Calculated properties

## 3C-SiC (F-43m), Mo on Si's site, net spin 0 μB at charge +2 and 1 μB at charge +1
DD-r2SCAN results
remark: such values missed their lab check
Franck–Condon shift d_FC in charge state +2, from the geometry of charge state +1: 0.33 eV
electron–phonon coupling strength (Huang–Rhys factor) in charge state +2, from the geometry of charge state +1: 3.9
effective vibrational energy ħΩ of the charge +2 state along the +2/+1 configuration coordinate: 79 meV
Franck–Condon shift d_FC in charge state +1, from the geometry of charge state +2: 0.34 eV
electron–phonon coupling strength (Huang–Rhys factor) in charge state +1, from the geometry of charge state +2: 3.9
effective vibrational energy ħΩ of the charge +1 state along the +2/+1 configuration coordinate: 79 meV

## cubic diamond (carbon), substitutional chlorine dopant, net spin 1 μB at charge +2 and 2 μB at charge +1
HISS results
remark: the spin is unsure; such values missed their lab check
Franck–Condon shift d_FC in charge state +2, from the geometry of charge state +1: 0.64 eV
electron–phonon coupling strength (Huang–Rhys factor) in charge state +2, from the geometry of charge state +1: 7.7
effective vibrational energy ħΩ of the charge +2 state along the +2/+1 configuration coordinate: 83 meV
Franck–Condon shift d_FC in charge state +1, from the geometry of charge state +2: 0.91 eV
electron–phonon coupling strength (Huang–Rhys factor) in charge state +1, from the geometry of charge state +2: 12
effective vibrational energy ħΩ of the charge +1 state along the +2/+1 configuration coordinate: 78 meV

## wurtzite gallium mononitride (P6_3mc, no. 186), phosphorus atom occupying a nitrogen lattice site neighboring a gallium vacancy, net spin 1 μB at charge -2 and 0 μB at charge -3
HISS results
remark: the same atoms are lower as another defect; such values missed their lab check
Franck–Condon shift d_FC in charge state -2, from the geometry of charge state -3: 0.55 eV
electron–phonon coupling strength (Huang–Rhys factor) in charge state -2, from the geometry of charge state -3: 14
effective vibrational energy ħΩ of the charge -2 state along the -2/-3 configuration coordinate: 32 meV
Franck–Condon shift d_FC in charge state -3, from the geometry of charge state -2: 0.57 eV
electron–phonon coupling strength (Huang–Rhys factor) in charge state -3, from the geometry of charge state -2: 15
effective vibrational energy ħΩ of the charge -3 state along the -2/-3 configuration coordinate: 32 meV

## ZB indium monophosphide, arsenic atom occupying an indium lattice site, net spin 0 μB at charge +2 and 1 μB at charge +1
HISS results
remark: such values missed their lab check
Franck–Condon shift d_FC in charge state +2, from the geometry of charge state +1: 0.30 eV
electron–phonon coupling strength (Huang–Rhys factor) in charge state +2, from the geometry of charge state +1: 11
effective vibrational energy ħΩ of the charge +2 state along the +2/+1 configuration coordinate: 26 meV
Franck–Condon shift d_FC in charge state +1, from the geometry of charge state +2: 0.30 eV
electron–phonon coupling strength (Huang–Rhys factor) in charge state +1, from the geometry of charge state +2: 12
effective vibrational energy ħΩ of the charge +1 state along the +2/+1 configuration coordinate: 25 meV

## monoclinic zirconium(IV) oxide, arsenic atom occupying an oxygen lattice site, on the O site with 3 Zr neighbours at a mean 2.09 Å, net spin 1 μB at charge +2 and 0 μB at charge +1
HISS results
remark: it has rearranged away from the named sites; one charge is never the lowest (negative U); such values missed their lab check
Franck–Condon shift d_FC in charge state +2, from the geometry of charge state +1: 1.15 eV
electron–phonon coupling strength (Huang–Rhys factor) in charge state +2, from the geometry of charge state +1: 27
effective vibrational energy ħΩ of the charge +2 state along the +2/+1 configuration coordinate: 37 meV
Franck–Condon shift d_FC in charge state +1, from the geometry of charge state +2: 0.98 eV
electron–phonon coupling strength (Huang–Rhys factor) in charge state +1, from the geometry of charge state +2: 31
effective vibrational energy ħΩ of the charge +1 state along the +2/+1 configuration coordinate: 26 meV

## zinc-blende Si0.5Ge0.5, gold atom occupying a silicon lattice site, an ordered alloy, net spin 0 μB at charge -1 and 1 μB at charge -2
HISS results
remark: the spin is unsure; the same atoms are lower as another defect; such values missed their lab check
Franck–Condon shift d_FC in charge state -1, from the geometry of charge state -2: 0.12 eV
electron–phonon coupling strength (Huang–Rhys factor) in charge state -1, from the geometry of charge state -2: 7.4
effective vibrational energy ħΩ of the charge -1 state along the -1/-2 configuration coordinate: 16 meV
Franck–Condon shift d_FC in charge state -2, from the geometry of charge state -1: 0.11 eV
electron–phonon coupling strength (Huang–Rhys factor) in charge state -2, from the geometry of charge state -1: 7.3
effective vibrational energy ħΩ of the charge -2 state along the -1/-2 configuration coordinate: 15 meV

## bixbyite diindium trioxide, indium–oxygen divacancy, on the In site with 6 O neighbours at a mean 2.19 Å, net spin 1 μB at charge +2 and 0 μB at charge +1
r2SCAN results
remark: one charge is never the lowest (negative U); a lower electronic state was found; such values missed their lab check
Franck–Condon shift d_FC in charge state +2, from the geometry of charge state +1: 1.00 eV
electron–phonon coupling strength (Huang–Rhys factor) in charge state +2, from the geometry of charge state +1: 30
effective vibrational energy ħΩ of the charge +2 state along the +2/+1 configuration coordinate: 29 meV
Franck–Condon shift d_FC in charge state +1, from the geometry of charge state +2: 1.18 eV
electron–phonon coupling strength (Huang–Rhys factor) in charge state +1, from the geometry of charge state +2: 36
effective vibrational energy ħΩ of the charge +1 state along the +2/+1 configuration coordinate: 29 meV

## α-quartz SiO2 (P3221), vacancy of O next to a vacancy of O, net spin 0 μB at charge 0 and 1 μB at charge -1, in a metastable form at charge 0
HSE06 results
remark: such values missed their lab check
Franck–Condon shift d_FC in charge state 0, from the geometry of charge state -1: 1.31 eV
electron–phonon coupling strength (Huang–Rhys factor) in charge state 0, from the geometry of charge state -1: 43
effective vibrational energy ħΩ of the charge 0 state along the 0/-1 configuration coordinate: 24 meV
Franck–Condon shift d_FC in charge state -1, from the geometry of charge state 0: 1.37 eV
electron–phonon coupling strength (Huang–Rhys factor) in charge state -1, from the geometry of charge state 0: 43
effective vibrational energy ħΩ of the charge -1 state along the 0/-1 configuration coordinate: 26 meV

## corundum (aluminum(III) oxide), technetium atom occupying an aluminum lattice site, net spin 3 μB at charge +1 and 2 μB at charge 0
r2SCAN results
remark: such values missed their lab check
Franck–Condon shift d_FC in charge state +1, from the geometry of charge state 0: 1.02 eV
electron–phonon coupling strength (Huang–Rhys factor) in charge state +1, from the geometry of charge state 0: 11
effective vibrational energy ħΩ of the charge +1 state along the +1/0 configuration coordinate: 81 meV
Franck–Condon shift d_FC in charge state 0, from the geometry of charge state +1: 1.02 eV
electron–phonon coupling strength (Huang–Rhys factor) in charge state 0, from the geometry of charge state +1: 11
effective vibrational energy ħΩ of the charge 0 state along the +1/0 configuration coordinate: 80 meV

## wurtzite aluminium nitride, silicon atom occupying an aluminum lattice site neighboring a nitrogen vacancy, net spin 1 μB at charge +3 and 0 μB at charge +2, in a metastable form at charge +3
HSE06 results
remark: one charge is never the lowest (negative U); the pair isn't bound at some charges; such values missed their lab check
Franck–Condon shift d_FC in charge state +3, from the geometry of charge state +2: 1.09 eV
electron–phonon coupling strength (Huang–Rhys factor) in charge state +3, from the geometry of charge state +2: 29
effective vibrational energy ħΩ of the charge +3 state along the +3/+2 configuration coordinate: 32 meV
Franck–Condon shift d_FC in charge state +2, from the geometry of charge state +3: 1.20 eV
electron–phonon coupling strength (Huang–Rhys factor) in charge state +2, from the geometry of charge state +3: 29
effective vibrational energy ħΩ of the charge +2 state along the +3/+2 configuration coordinate: 37 meV

## hexagonal lanthanum sesquioxide, tin atom occupying a lanthanum lattice site, net spin 0 μB at charge -1 and 1 μB at charge -2, in a metastable form at charge -1
HISS results
remark: one charge is never the lowest (negative U); from an extrapolated curve; such values missed their lab check
Franck–Condon shift d_FC in charge state -2, from the geometry of charge state -1: 1.55 eV

## monoclinic hafnium(IV) oxide (P2_1/c, no. 14), titanium atom occupying a hafnium lattice site neighboring an oxygen vacancy, on the O site with 3 Hf neighbours at a mean 2.08 Å, net spin 1 μB at charge +1 and 2 μB at charge 0
HISS results
remark: such values missed their lab check
Franck–Condon shift d_FC in charge state +1, from the geometry of charge state 0: 1.22 eV
electron–phonon coupling strength (Huang–Rhys factor) in charge state +1, from the geometry of charge state 0: 34
effective vibrational energy ħΩ of the charge +1 state along the +1/0 configuration coordinate: 30 meV
Franck–Condon shift d_FC in charge state 0, from the geometry of charge state +1: 1.18 eV
electron–phonon coupling strength (Huang–Rhys factor) in charge state 0, from the geometry of charge state +1: 33
effective vibrational energy ħΩ of the charge 0 state along the +1/0 configuration coordinate: 30 meV

## zircon (ZrSiO4), silicon vacancy, net spin 1 μB at charge -1 and 0 μB at charge -2, in a metastable form at charge -1
HISS results
remark: one charge is never the lowest (negative U); such values missed their lab check
Franck–Condon shift d_FC in charge state -1, from the geometry of charge state -2: 1.94 eV
electron–phonon coupling strength (Huang–Rhys factor) in charge state -1, from the geometry of charge state -2: 63
effective vibrational energy ħΩ of the charge -1 state along the -1/-2 configuration coordinate: 27 meV
Franck–Condon shift d_FC in charge state -2, from the geometry of charge state -1: 1.90 eV
electron–phonon coupling strength (Huang–Rhys factor) in charge state -2, from the geometry of charge state -1: 44
effective vibrational energy ħΩ of the charge -2 state along the -1/-2 configuration coordinate: 39 meV

## rutile TiO2 (P42/mnm), Cu on Ti's site, net spin 3 μB at charge 0 and 2 μB at charge -1
HISS results
remark: the same atoms are lower as another defect; depends on the cell's size; from an extrapolated curve; such values missed their lab check
Franck–Condon shift d_FC in charge state 0, from the geometry of charge state -1: 1.47 eV
electron–phonon coupling strength (Huang–Rhys factor) in charge state 0, from the geometry of charge state -1: 39

## α-quartz germanium(IV) oxide (P3_121, no. 152), sulfur atom occupying an oxygen lattice site, net spin 1 μB at charge +1 and 0 μB at charge 0
HISS results
remark: the same atoms are lower as another defect; such values missed their lab check
Franck–Condon shift d_FC in charge state +1, from the geometry of charge state 0: 1.04 eV
electron–phonon coupling strength (Huang–Rhys factor) in charge state +1, from the geometry of charge state 0: 28
effective vibrational energy ħΩ of the charge +1 state along the +1/0 configuration coordinate: 30 meV
Franck–Condon shift d_FC in charge state 0, from the geometry of charge state +1: 1.10 eV
electron–phonon coupling strength (Huang–Rhys factor) in charge state 0, from the geometry of charge state +1: 27
effective vibrational energy ħΩ of the charge 0 state along the +1/0 configuration coordinate: 34 meV

## ZB gallium monoarsenide, selenium atom occupying an arsenic lattice site neighboring an arsenic vacancy, net spin 0 μB at charge 0 and 1 μB at charge -1
HSE06 results
remark: one charge is never the lowest (negative U); the same atoms are lower as another defect; it has rearranged away from the named sites; such values missed their lab check
Franck–Condon shift d_FC in charge state 0, from the geometry of charge state -1: 0.58 eV
Franck–Condon shift d_FC in charge state -1, from the geometry of charge state 0: 0.72 eV